Task: estimate the DD-r²SCAN result for the phosphorus-vacancy pair (PSi–VN) in beta-silicon nitride [P63/m] (most stable geometry for each charge state) (remark: the supercell may bias an open shell's anisotropy; not checked against measurements).
Answer: change in formation energy per unit tensile biaxial strain in the (001) plane for charge state -3 with the Fermi level at the valence band maximum -76 meV/%, strain sensitivity of the defect formation energy under [100] uniaxial tensile stress, signed minimum over orientations (q = -3, Fermi level at VBM) -38 meV/% and max. dE_f/dε over orientations (uniaxial stress ∥ [100], tensile ε > 0, q = -3, EF = E_VBM) 5 meV/%

Task: estimate the HSE06-D3//r²SCAN+rVV10 result for SiMe4 adsorbed on bare Si(100), with buckled dimers (p(2×2)) (molecular adsorbate, areal density 0.85 nm⁻²) (remark: the same calculation in r2SCAN+rVV10 missed its lab check).
Answer: E_ads (negative for stable adsorption) -0.66 eV

Task: estimate the DFT-LDA result for polar orthorhombic ZrO2 (Pca2₁) with N on 3.12% of anion sites, charge-compensated by vacancies on 1.56% of O sites (Zr32O61N2 supercell, +2% biaxial strain in the (001) film plane, monodomain, long axis in direction 1 and fluorite-referenced polarization in direction 3) (remark: not checked against measurements).
Answer: stiffness tensor element c44 79 GPa, stiffness tensor element c55 76 GPa and stiffness tensor element c66 102 GPa

Task: estimate the r2SCAN meta-GGA result for the vacancy-hydrogen pair (V_B–H_i) in h-boron nitride [P63/mmc] (at the measured lattice, charge -1, C2v symmetry, local vibrational mode: the only one, mainly a stretch of N-H).
Answer: fractional contribution of the defect's hydrogen atom to the kinetic energy of the mode 0.93, mode kinetic energy fraction on N at 1.02 Å from the defect's H 0.07 and vibration angle of the defect's H atom with respect to the c-axis 90 °

Q: What does r²SCAN on r²SCAN+rVV10 geometries give for a Si atom (bonded to 4 F, and to O of the surface) of intact adsorbed SiF4 on Mo(110) slab with a p(2×1) array of O adatoms in threefold-coordinated hollows (½ monolayer) (at a coverage of 0.89/nm²) (remark: partly dissociated, with a bond stretched by over 18%; at best metastable, as a reacted form is lower)?
A: The Bader charge on Si in the ground state is 3.27 e, the Bader charge of Si with the core hole (hole charge included) is 3.49 e and the ΔN_Bader of the adsorbate (core-hole state minus ground state, overestimates charge transfer) is 0.41.

Task: estimate the B2GP-PLYP-D3(BJ)//ωB97X-D3(BJ) result for gaseous SnEt2Cl2 (name: dichlorodiethyltin) (remark: not checked against measurements).
Answer: VIE 9.76 eV, adiabatic ionization potential 9.07 eV, adiabatic electron affinity (AEA) 1.08 eV and vertical electron detachment energy of the anion 2.70 eV

Task: estimate the RPBE result for F segregated to the Σ75 (3 -4 0)/(2 -11 10) asymmetric grain boundary (52.2°) in fcc Cu (lowest arrangement found, 4.17 solute atoms per nm²) (remark: not checked against measurements; the solute changed the boundary's structure).
Answer: per-solute average segregation energy vs. the ground-state site in bulk Cu, negative if bound -1.26 eV

Task: estimate the a collision-limit estimate on ωB97M(2)//PBE0-D3(BJ) result for the gas-phase reaction GaMeF2 → GaF2 + Me (remark: not checked against measurements).
Answer: maximum possible log10 k∞ at 200 °C, k∞ in s⁻¹ -18.4, maximum possible log10 k∞ at 300 °C, k∞ in s⁻¹ -12.1 and maximum possible log10 k∞ at 400 °C, k∞ in s⁻¹ -7.6

Q: What does DFT (PBEsol) give for (W, N)-codoped TiO2 in the α-PbO2 structure (1 W_Ti + 2 N_O in 8 f.u.) (most stable configuration found, fully relaxed cell) (remark: the same calculation in r2SCAN+rVV10 missed its lab check; these methods wrongly put other TiO2 phases below rutile; the α-PbO2-type cell's phonons weren't tested)?
A: The energy with the rutile phase taken as zero is -17.2 meV per formula unit.

Q: What does PBEsol ΔSCF on r²SCAN+rVV10 geometries give for a P atom (bonded to 3 C) of gaseous trimethylphosphine (PMe3) (isolated molecule)?
A: The binding energy Eb of the phosphorus 2p3/2 level with respect to the vacuum level on a scale anchored to one measured peak is 135.91 eV and the P 2p3/2 core-level shift with respect to P bound to 3 H atoms in gaseous PH3 is -1.13 eV.

Task: estimate the non-spin-polarized r²SCAN+rVV10//rev-vdW-DF2 in VASP result for the reaction SiCl2N(CH3)2* → SiClN(CH3)2* + Cl* on PtSi(011) (remark: the same calculation in rev-vdW-DF2 missed its lab check; these minima needn't be the lowest).
Answer: ΔE‡_fwd relative to the local minimum adjoining the TS on the reactant side 0.559 eV and barrier of the reverse reaction from the nearest minimum on the product side of the transition state 0.856 eV

Q: What does r2SCAN meta-GGA give for a manganese-for-hafnium substitution (MnHf) in hafnium silicate (HfSiO4) [I41/amd] (most stable geometry for each charge state) (remark: the supercell may bias an open shell's anisotropy; not checked against measurements)?
A: The change in formation energy per unit tensile biaxial strain in the (001) plane for charge state -1 with the Fermi level at the valence band maximum is 170 meV/%, the strain sensitivity of the defect formation energy under [100] uniaxial tensile stress, signed minimum over orientations (q = -1, Fermi level at VBM) is 62 meV/% and the max. dE_f/dε over orientations (uniaxial stress ∥ [100], tensile ε > 0, q = -1, EF = E_VBM) is 100 meV/%.